Simulation summary

With transition-state theory on ωB97M-V//r2SCAN+rVV10, we obtain for the reaction Co(CO)3(NO) → Co(CO)2(NO)* + CO on amorphous SiO$_2$ surface with an OH density of 4.1 nm⁻² (1.45 nm² cell, gas at 10 Pa) (remark: r2SCAN+rVV10 missed its lab check on sticking probabilities; its electronic state is in doubt; one patch of a glass that a learned potential made; the slab has a lower form) a log10 of net reaction events per site per second at 150 °C, disregarding competing reactions of -4.7, a log10 of net reaction events per site per second at 250 °C, disregarding competing reactions of -3.6, a log10 of net reaction events per site per second at 350 °C, disregarding competing reactions of -2.9 and a log10 of net reaction events per site per second at 450 °C, disregarding competing reactions of -2.3.
With transition-state theory on optB88-vdW//r2SCAN+rVV10, we obtain for the reaction Ru(tmm)(CO)3 → Ru(tmm)(CO)2* + CO* (Ru(tmm)(CO)3 = tricarbonyl(trimethylenemethane)ruthenium) at a full inhibitor layer of butanethiol (bound by BuSH → C4H9S* + ½ H2; 6.1 per nm²) on bare Cu(111) (1.48 nm² cell, gas at 10 Pa) (remark: not checked against measurements; a structure isn't fully relaxed; a surface atom is drawn up, over an unknown barrier; from a constrained structure, not a true saddle; the final products' energy is unknown; the inhibitors move aside, over an unknown barrier; with estimated vibrations) a log10 of net reaction events per site per second at 150 °C, disregarding competing reactions of -42.0, a log10 of net reaction events per site per second at 250 °C, disregarding competing reactions of -34.2 and a log10 of net reaction events per site per second at 350 °C, disregarding competing reactions of -28.9.
Calculations on the reaction acetone → acetone* (bound by its C and its O) on amorphous HfO$_2$ surface with an OH density of 6.7 nm⁻² (1.19 nm² cell, gas at 10 Pa) with transition-state theory on rev-vdW-DF2//r2SCAN+rVV10 (remark: this method missed its lab check on sticking probabilities; one patch of a glass that a learned potential made; the product can fall back, so it assumes a further step that takes 1 s; with estimated vibrations) yield a log10 of net reaction events per site per second at 150 °C, disregarding competing reactions of -11.7, a log10 of net reaction events per site per second at 250 °C, disregarding competing reactions of -12.4, a log10 of net reaction events per site per second at 350 °C, disregarding competing reactions of -12.9 and a log10 of net reaction events per site per second at 450 °C, disregarding competing reactions of -13.2.
Calculations on the reaction Ru(tmm)(CO)3 → Ru(tmm)(CO)2* + CO* (Ru(tmm)(CO)3 = tricarbonyl(trimethylenemethane)ruthenium) at a full inhibitor layer of butanoic acid (bound by nPrCOOH → C4H7O2* + ½ H2; 5.6 per nm²), less one molecule per cell, on clean TiN(100) (1.78 nm² cell, gas at 10 Pa) with transition-state theory on optB88-vdW//r2SCAN+rVV10 (remark: not checked against measurements; a higher saddle may lie on the way; from a constrained structure, not a true saddle; its electronic state is in doubt; with estimated vibrations) yield a log10 of net reaction events per site per second at 150 °C, disregarding competing reactions of -26.9, a log10 of net reaction events per site per second at 250 °C, disregarding competing reactions of -22.2 and a log10 of net reaction events per site per second at 350 °C, disregarding competing reactions of -19.0.
Calculations on the reaction Hf(NEtMe)4 → C12H31HfN4* + H* (by C-H scission; Hf(NEtMe)4 = tetrakis(ethylmethylamido)hafnium) at a full inhibitor layer of aniline (bound by aniline → C6H6N* + ½ H2; 2.7 per nm²), less one molecule per cell, on bare W(110) slab (1.48 nm² cell, gas at 10 Pa) with transition-state theory on r2SCAN+rVV10 (remark: not checked against measurements; an unconfirmed saddle; assumes that the H is carried off; with estimated vibrations) yield a log10 of net reaction events per site per second at 150 °C, disregarding competing reactions of 2.7, a log10 of net reaction events per site per second at 250 °C, disregarding competing reactions of 0.8 and a log10 of net reaction events per site per second at 350 °C, disregarding competing reactions of -0.5.
With transition-state theory on r2SCAN+rVV10, we obtain for the reaction C3H8ClSi* → CH2* + C2H6ClSi* at a full inhibitor layer of chlorotrimethylsilane (bound by SiMe3Cl → SiC3H8Cl* + ½ H2; 2.5 per nm²) on bare Ru(0001) slab (1.57 nm² cell) (remark: this method missed its lab check on layers' densities and losses; faster ways of decomposing weren't searched; some of the layer's molecules broke further as it was packed; the product can fall back, so it assumes a further step that takes 1 s; the products may lie far above their lowest places; with estimated vibrations) a log10 of net reaction events per site per second at 150 °C, disregarding competing reactions of 3.0, a log10 of net reaction events per site per second at 250 °C, disregarding competing reactions of 2.2, a log10 of net reaction events per site per second at 350 °C, disregarding competing reactions of 1.7 and a log10 of net reaction events per site per second at 450 °C, disregarding competing reactions of 1.3.
Calculations on the reaction C2H5* → C2H4 + H* at a full inhibitor layer of iodoethane (bound by EtI → C2H5* + I*; 2.6 per nm²) on bare Mo(110) slab (1.54 nm² cell) with transition-state theory on rev-vdW-DF2//r2SCAN+rVV10 (remark: r2SCAN+rVV10 missed its lab check on layers' densities and losses; the loss may only thin the layer) yield a log10 of net reaction events per site per second at 150 °C, disregarding competing reactions of 5.0, a log10 of net reaction events per site per second at 250 °C, disregarding competing reactions of 7.3, a log10 of net reaction events per site per second at 350 °C, disregarding competing reactions of 8.8 and a log10 of net reaction events per site per second at 450 °C, disregarding competing reactions of 9.9.